At the r²SCAN, with a core hole level, TiIr (P4/mmm) shows a mean Ir 4f7/2 core-level binding energy from core-hole calculations of 60.51 eV and a range of Ir 4f7/2 core-level binding energies across sites of 0.00 eV.